Calculated properties

| crystal | symmetry | theory | result |
|---|---|---|---|
| La2Rh2Si | C2/c | DFT (r2SCAN) | mean net atomic charge of La from Bader analysis 1.34 e; mean net atomic charge of Rh from Bader analysis -1.21 e; mean net atomic charge of Si from Bader analysis -0.27 e |
| Bi1 Te2 | #12 | r²SCAN+rVV10 | mean net atomic charge of Bi from Bader analysis 0.76 e; mean net atomic charge of Te from Bader analysis -0.38 e |
| TiCuAl2 | P4/mmm | DFT (r2SCAN) | mean net atomic charge of Ti from Bader analysis 0.73 e; mean net atomic charge of Cu from Bader analysis -1.46 e; mean net atomic charge of Al from Bader analysis 0.37 e |
| As1 F7 Sr1 | #2 | DFT (r2SCAN) | mean net atomic charge of Sr from Bader analysis 1.76 e; mean net atomic charge of As from Bader analysis 3.29 e; mean net atomic charge of F from Bader analysis -0.72 e |
| bismuth copper selenium oxide (BiCuOSe) | #129 | DFT (r2SCAN) | mean net atomic charge of Bi from Bader analysis 1.77 e; mean net atomic charge of Cu from Bader analysis 0.38 e; mean net atomic charge of O from Bader analysis -1.24 e; mean net atomic charge of Se from Bader analysis -0.91 e |
| Rb2CdUTe4 | P2/m | r²SCAN+rVV10 | mean net atomic charge of Rb from Bader analysis 0.77 e; mean net atomic charge of Cd from Bader analysis 0.73 e; mean net atomic charge of U from Bader analysis 1.79 e; mean net atomic charge of Te from Bader analysis -1.02 e |
| Hf4 O1 | #148 | DFT (r2SCAN) | mean net atomic charge of Hf from Bader analysis 0.38 e; mean net atomic charge of O from Bader analysis -1.51 e |
| Bi2 Ge1 Pd3 | #36 | DFT (r2SCAN) | mean net atomic charge of Pd from Bader analysis -0.38 e; mean net atomic charge of Ge from Bader analysis 0.32 e; mean net atomic charge of Bi from Bader analysis 0.41 e |
| Fe4 Mn1 Si2 V1 | #166 | DFT (r2SCAN) | mean net atomic charge of V from Bader analysis 1.07 e; mean net atomic charge of Mn from Bader analysis 0.57 e; mean net atomic charge of Fe from Bader analysis -0.39 e; mean net atomic charge of Si from Bader analysis -0.04 e |
| Cl8 Cs1 Mn2 Pb1 | #147 | r²SCAN+U+rVV10 | mean net atomic charge of Cs from Bader analysis 0.89 e; mean net atomic charge of Pb from Bader analysis 1.45 e; mean net atomic charge of Mn from Bader analysis 1.43 e; mean net atomic charge of Cl from Bader analysis -0.65 e |
| Li1 O4 Rb1 Y2 | #63 | DFT (r2SCAN) | mean net atomic charge of Rb from Bader analysis 0.80 e; mean net atomic charge of Li from Bader analysis 0.87 e; mean net atomic charge of Y from Bader analysis 2.16 e; mean net atomic charge of O from Bader analysis -1.50 e |
| Al1 Ga4 Ni3 Y2 | #115 | DFT (r2SCAN) | mean net atomic charge of Y from Bader analysis 1.72 e; mean net atomic charge of Ni from Bader analysis -0.80 e; mean net atomic charge of Ga from Bader analysis -0.60 e; mean net atomic charge of Al from Bader analysis 1.35 e |
| Au1 Ir2 Y4 | #166 | DFT (r2SCAN) | mean net atomic charge of Y from Bader analysis 1.62 e; mean net atomic charge of Ir from Bader analysis -2.48 e; mean net atomic charge of Au from Bader analysis -1.52 e |
| CaY2Si3O10 | P-1 | DFT (r2SCAN) | mean net atomic charge of Ca from Bader analysis 1.66 e; mean net atomic charge of Y from Bader analysis 2.31 e; mean net atomic charge of Si from Bader analysis 3.32 e; mean net atomic charge of O from Bader analysis -1.62 e |
| F17 La5 Sr1 | #1 | DFT (r2SCAN) | mean net atomic charge of Sr from Bader analysis 1.74 e; mean net atomic charge of La from Bader analysis 2.40 e; mean net atomic charge of F from Bader analysis -0.81 e |
| Al1 Ge1 Re1 | #107 | DFT (r2SCAN) | mean net atomic charge of Re from Bader analysis -1.71 e; mean net atomic charge of Al from Bader analysis 2.06 e; mean net atomic charge of Ge from Bader analysis -0.34 e |
| Ge1 Ni5 | #12 | DFT (r2SCAN) | mean net atomic charge of Ni from Bader analysis -0.04 e; mean net atomic charge of Ge from Bader analysis 0.19 e |
| Ni2 Pt1 Si2 | #127 | DFT (r2SCAN) | mean net atomic charge of Ni from Bader analysis -0.23 e; mean net atomic charge of Pt from Bader analysis -0.83 e; mean net atomic charge of Si from Bader analysis 0.65 e |
| Au2 Ge4 Nb1 Zr1 | #99 | DFT (r2SCAN) | mean net atomic charge of Zr from Bader analysis 1.51 e; mean net atomic charge of Nb from Bader analysis 1.10 e; mean net atomic charge of Au from Bader analysis -0.43 e; mean net atomic charge of Ge from Bader analysis -0.44 e |
| KHg2F7 | Cmmm | DFT (r2SCAN) | mean net atomic charge of K from Bader analysis 0.94 e; mean net atomic charge of Hg from Bader analysis 1.63 e; mean net atomic charge of F from Bader analysis -0.60 e |
| La2 Pt1 Rh1 Zn4 | #38 | DFT (r2SCAN) | mean net atomic charge of La from Bader analysis 1.44 e; mean net atomic charge of Rh from Bader analysis -1.12 e; mean net atomic charge of Pt from Bader analysis -1.39 e; mean net atomic charge of Zn from Bader analysis -0.09 e |
| beta-antimony dioxide | - | DFT (r2SCAN) | mean net atomic charge of Sb from Bader analysis 2.59 e; mean net atomic charge of O from Bader analysis -1.29 e |
| C9H9CuNO2S | P-1 | r²SCAN+rVV10 | mean net atomic charge of N from Bader analysis -0.72 e; mean net atomic charge of H from Bader analysis 0.05 e; mean net atomic charge of Cu from Bader analysis 1.02 e; mean net atomic charge of C from Bader analysis 0.15 e; mean net atomic charge of O from Bader analysis -0.94 e; mean net atomic charge of S from Bader analysis -0.22 e |
| Ni1 V1 Zr1 | #74 | DFT (r2SCAN) | mean net atomic charge of Zr from Bader analysis 1.22 e; mean net atomic charge of V from Bader analysis 0.09 e; mean net atomic charge of Ni from Bader analysis -1.31 e |